{"formula": "hydroxylated (001) surface of monoclinic HfO2 with 7.6 bridging OH groups per nm²", "case": "surface O atom (bonded to 2 Hf, and to Hf of the adsorbate; 0.1 Å below the adsorbate-free surface's top heavy atom; one of 2 alike) beside the adsorbed product of the step O-H* + (O)2Hf(NMe2)2* → (O)3Hf(NMe2)* + HNMe2 (earlier: Hf(NMe2)4 binds at O-H and loses NMe2 as HNMe2, then the grafted group loses NMe2 as HNMe2 to another O-H), adsorbate coverage of 0.95 per nm²", "xc": "r2SCAN+rVV10", "remark": "the product may have lower forms", "shortest O–Hf bond length [Å]": 2.03, "length of the longest oxygen–hafnium bond [Å]": 2.13, "bond length between surface O and adsorbate Hf [Å]": 2.09}